Pt2SeS [P4/mmm] was studied in RPA@r2SCAN, where its energy of mixing from PtS and PtSe in the Fm-3m structure equals 11.21 meV/atom.